Simulation summary

* La3GeSe2 in Immm, neutral Se interstitial, 30-atom cell: r2SCAN DOS near EF (about ±0.4 eV) 0.335 states/eV per atom
* W2ReS3Se3 in Cm, sheet, 1 layer: rVV10 energy of cleavage 0.51 J/m^2